Computed values

| compound | theory | a-axis electrical conductivity per relaxation time σ/τ of the undoped material at 900 K [×10¹⁸ per Ω m s] | ratio of c-axis electrical conductivity to relaxation time at 900 K without doping [×10¹⁸ per Ω m s] |
|---|---|---|---|
| 2H-silver indium oxide | HSE06+SOC | 0.00063 | 0.00078 |